According to hybrid DFT (HSE06), a neutral Zr-site vacancy (site 1 of 4) in Zr$_{2}$B (space group R3m, rhombohedral) (periodic cell with 24 atoms) has a density of states within about 0.4 eV of the Fermi energy of 0.575 states/eV per atom. According to hybrid DFT (HSE06), a neutral Al antisite on the Nb site in Ti$_{2}$NbAl$_{9}$ (space group I4/mmm, tetragonal) (periodic cell with 48 atoms) has a density of states within about 0.4 eV of the Fermi energy of 0.246 states/eV per atom.